Computed values

We ran r2SCAN on BiGaO4 in Cmmm and found that its ratio of bulk modulus to shear modulus is 2.19, its longitudinal sound velocity is 6.00 km s⁻¹, its transverse elastic wave velocity v_t is 3.20 km s⁻¹, its Debye velocity is 3.57 km s⁻¹, its Debye temperature is 468 K and its theoretical minimum κ_L is 1.3 W/(m K). We ran r2SCAN on FeCo₃Si₄ in R3 (remark: metallic, and in good metals electrons carry most of the heat) and found that its ratio of bulk modulus to shear modulus is 1.62, its longitudinal sound velocity is 7.77 km s⁻¹, its transverse elastic wave velocity v_t is 4.52 km s⁻¹, its Debye velocity is 5.02 km s⁻¹, its Debye temperature is 678 K and its theoretical minimum κ_L is 1.9 W/(m K). We ran r2SCAN on VRh₅Zn₄ in P4/mmm (remark: metallic, and in good metals electrons carry most of the heat) and found that its ratio of bulk modulus to shear modulus is 2.90, its longitudinal sound velocity is 5.38 km s⁻¹, its transverse elastic wave velocity v_t is 2.62 km s⁻¹, its Debye velocity is 2.94 km s⁻¹, its Debye temperature is 369 K and its theoretical minimum κ_L is 1.0 W/(m K). When La3ZnGa2 in P-3m1 is calculated with r2SCAN (remark: metallic, and in good metals electrons carry most of the heat), the ratio of bulk modulus to shear modulus is 2.03, the longitudinal sound velocity is 3.69 km s⁻¹, the transverse elastic wave velocity v_t is 2.01 km s⁻¹, the Debye velocity is 2.24 km s⁻¹, the Debye temperature is 223 K and the theoretical minimum κ_L is 0.48 W/(m K). When Lu₃CuO₆ in P-1 is calculated with r2SCAN, the ratio of bulk modulus to shear modulus is 2.21, the longitudinal sound velocity is 5.37 km s⁻¹, the transverse elastic wave velocity v_t is 2.85 km s⁻¹, the Debye velocity is 3.18 km s⁻¹, the Debye temperature is 412 K and the theoretical minimum κ_L is 1.2 W/(m K). We ran r²SCAN+rVV10 on UO₂(O₂)·4H₂O in C2/c and found that its ratio of bulk modulus to shear modulus is 2.16, its longitudinal sound velocity is 3.40 km s⁻¹, its transverse elastic wave velocity v_t is 1.82 km s⁻¹, its Debye velocity is 2.03 km s⁻¹, its Debye temperature is 287 K and its theoretical minimum κ_L is 0.88 W/(m K). We ran r²SCAN+rVV10 on Ba2MgP2 in Cmc21 and found that its ratio of bulk modulus to shear modulus is 1.66, its longitudinal sound velocity is 4.37 km s⁻¹, its transverse elastic wave velocity v_t is 2.52 km s⁻¹, its Debye velocity is 2.80 km s⁻¹, its Debye temperature is 268 K and its theoretical minimum κ_L is 0.54 W/(m K). When Ni9Sn2Ge in P4/mmm is calculated with r2SCAN (remark: metallic, and in good metals electrons carry most of the heat), the ratio of bulk modulus to shear modulus is 2.20, the longitudinal sound velocity is 5.70 km s⁻¹, the transverse elastic wave velocity v_t is 3.03 km s⁻¹, the Debye velocity is 3.39 km s⁻¹, the Debye temperature is 440 K and the theoretical minimum κ_L is 1.2 W/(m K). We ran r2SCAN on Pt2InAl in P63/mmc (remark: metallic, and in good metals electrons carry most of the heat) and found that its ratio of bulk modulus to shear modulus is 2.82, its longitudinal sound velocity is 4.29 km s⁻¹, its transverse elastic wave velocity v_t is 2.10 km s⁻¹, its Debye velocity is 2.36 km s⁻¹, its Debye temperature is 272 K and its theoretical minimum κ_L is 0.71 W/(m K). We ran r2SCAN on Y₄AgAl₁₂ in Im-3m (remark: metallic, and in good metals electrons carry most of the heat) and found that its ratio of bulk modulus to shear modulus is 1.44, its longitudinal sound velocity is 6.27 km s⁻¹, its transverse elastic wave velocity v_t is 3.76 km s⁻¹, its Debye velocity is 4.16 km s⁻¹, its Debye temperature is 463 K and its theoretical minimum κ_L is 1.1 W/(m K). When C₁₂H₂₆Cl₂N₂O₂ in P-1 is calculated with r²SCAN+rVV10, the ratio of bulk modulus to shear modulus is 2.15, the longitudinal sound velocity is 4.24 km s⁻¹, the transverse elastic wave velocity v_t is 2.27 km s⁻¹, the Debye velocity is 2.54 km s⁻¹, the Debye temperature is 376 K and the theoretical minimum κ_L is 1.2 W/(m K). When La₄SbTe₃ in Cmmm is calculated with r²SCAN+rVV10 (remark: metallic, and in good metals electrons carry most of the heat), the ratio of bulk modulus to shear modulus is 2.04, the longitudinal sound velocity is 3.90 km s⁻¹, the transverse elastic wave velocity v_t is 2.12 km s⁻¹, the Debye velocity is 2.37 km s⁻¹, the Debye temperature is 218 K and the theoretical minimum κ_L is 0.43 W/(m K). We ran r²SCAN+rVV10 on AlCl₃ (aluminium trichloride) in C2/m and found that its ratio of bulk modulus to shear modulus is 1.68, its longitudinal sound velocity is 4.15 km s⁻¹, its transverse elastic wave velocity v_t is 2.39 km s⁻¹, its Debye velocity is 2.66 km s⁻¹, its Debye temperature is 282 K and its theoretical minimum κ_L is 0.63 W/(m K). When Ta₃GaN in Cmcm is calculated with r2SCAN (remark: metallic, and in good metals electrons carry most of the heat), the ratio of bulk modulus to shear modulus is 2.28, the longitudinal sound velocity is 5.17 km s⁻¹, the transverse elastic wave velocity v_t is 2.72 km s⁻¹, the Debye velocity is 3.04 km s⁻¹, the Debye temperature is 373 K and the theoretical minimum κ_L is 1.0 W/(m K). We ran r2SCAN on TmHg in Pm-3m (remark: metallic, and in good metals electrons carry most of the heat) and found that its ratio of bulk modulus to shear modulus is 2.46, its longitudinal sound velocity is 3.11 km s⁻¹, its transverse elastic wave velocity v_t is 1.59 km s⁻¹, its Debye velocity is 1.79 km s⁻¹, its Debye temperature is 184 K and its theoretical minimum κ_L is 0.42 W/(m K). When TaMoS₄ in Pm is calculated with r²SCAN+rVV10, the ratio of bulk modulus to shear modulus is 1.47, the longitudinal sound velocity is 4.22 km s⁻¹, the transverse elastic wave velocity v_t is 2.52 km s⁻¹, the Debye velocity is 2.79 km s⁻¹, the Debye temperature is 312 K and the theoretical minimum κ_L is 0.73 W/(m K). When RbCaBr₃ (rubidium calcium tribromide) in Pnma is calculated with r²SCAN+rVV10, the ratio of bulk modulus to shear modulus is 2.23, the longitudinal sound velocity is 3.19 km s⁻¹, the transverse elastic wave velocity v_t is 1.69 km s⁻¹, the Debye velocity is 1.89 km s⁻¹, the Debye temperature is 173 K and the theoretical minimum κ_L is 0.35 W/(m K). When Ho2ZrS5 in Pnma is calculated with r2SCAN, the ratio of bulk modulus to shear modulus is 1.88, the longitudinal sound velocity is 5.14 km s⁻¹, the transverse elastic wave velocity v_t is 2.87 km s⁻¹, the Debye velocity is 3.20 km s⁻¹, the Debye temperature is 350 K and the theoretical minimum κ_L is 0.82 W/(m K). We ran r²SCAN+rVV10 on Ba₂GaGeP in P2₁/m and found that its ratio of bulk modulus to shear modulus is 1.98, its longitudinal sound velocity is 3.44 km s⁻¹, its transverse elastic wave velocity v_t is 1.89 km s⁻¹, its Debye velocity is 2.10 km s⁻¹, its Debye temperature is 197 K and its theoretical minimum κ_L is 0.40 W/(m K). We ran r2SCAN on NbCo4Ga3 in R-3m (remark: metallic, and in good metals electrons carry most of the heat) and found that its ratio of bulk modulus to shear modulus is 2.26, its longitudinal sound velocity is 5.71 km s⁻¹, its transverse elastic wave velocity v_t is 3.01 km s⁻¹, its Debye velocity is 3.37 km s⁻¹, its Debye temperature is 434 K and its theoretical minimum κ_L is 1.2 W/(m K). We ran r2SCAN on CaAu₂AlSi in I-4m2 (remark: metallic, and in good metals electrons carry most of the heat) and found that its ratio of bulk modulus to shear modulus is 3.32, its longitudinal sound velocity is 3.95 km s⁻¹, its transverse elastic wave velocity v_t is 1.83 km s⁻¹, its Debye velocity is 2.06 km s⁻¹, its Debye temperature is 228 K and its theoretical minimum κ_L is 0.58 W/(m K). When Ti2Fe2CoIrGa2 in P-4m2 is calculated with r2SCAN (remark: metallic, and in good metals electrons carry most of the heat), the ratio of bulk modulus to shear modulus is 1.54, the longitudinal sound velocity is 6.12 km s⁻¹, the transverse elastic wave velocity v_t is 3.61 km s⁻¹, the Debye velocity is 4.00 km s⁻¹, the Debye temperature is 512 K and the theoretical minimum κ_L is 1.4 W/(m K). We ran r2SCAN on SrMg2Rh in Cmcm (remark: metallic, and in good metals electrons carry most of the heat) and found that its ratio of bulk modulus to shear modulus is 1.76, its longitudinal sound velocity is 4.21 km s⁻¹, its transverse elastic wave velocity v_t is 2.39 km s⁻¹, its Debye velocity is 2.66 km s⁻¹, its Debye temperature is 273 K and its theoretical minimum κ_L is 0.59 W/(m K). When Sc₆As₂TeSe₃ in C2/m is calculated with r2SCAN (remark: metallic, and in good metals electrons carry most of the heat), the ratio of bulk modulus to shear modulus is 1.60, the longitudinal sound velocity is 5.40 km s⁻¹, the transverse elastic wave velocity v_t is 3.15 km s⁻¹, the Debye velocity is 3.50 km s⁻¹, the Debye temperature is 375 K and the theoretical minimum κ_L is 0.85 W/(m K).